N replacing O near the interface of an amorphous Al2O3 layer on amorphous In3GaZn2O8, 2.4 Å into the amorphous In3GaZn2O8 from interface 1 | r2SCAN (remark: one site in one model; a metastable level in HSE06; the glass itself may hold the carrier; includes a wider rearrangement of the stack; its depth differs with its charge; the same calculation in HSE06 missed its lab check) | transition level above valence band of amorphous In3GaZn2O8 (+5/+4): 1.07 eV
N replacing O near the interface of an amorphous HfO2 layer on amorphous In3GaZn2O8, 2.6 Å into the amorphous In3GaZn2O8 from interface 1, at a site bonded to 3 In + 1 Zn | HISS (remark: one site in one model; a metastable level in HSE06; includes a wider rearrangement of the stack; the same calculation in HSE06 missed its lab check) | transition level above valence band of amorphous In3GaZn2O8 (+2/+1): 1.99 eV